Simulation summary

gallium at the [1-10] tilt Σ3 (112) symmetric coincidence-site-lattice grain boundary in BCC Mo, solute coverage of one atom per 0.73 nm²
functional: DFT (PBEsol)
remark: the same calculation in r2SCAN missed its lab check
segregation energy from a substitutional site in bulk Mo (negative if bound) (most stable site): -0.14 eV

Sb at the Mo(110)/TiN(001) coincidence interface, solute on the most open Mo site, one per 0.84 nm², 12:10 cell match, 26.2° rotation, TiN strain -1.9% and -4.1%
functional: DFT (r2SCAN)
remark: not checked against measurements; an idealized interface, with no sites tried inside the TiN
segregation energy from a substitutional site in bulk Mo (negative if bound): -0.28 eV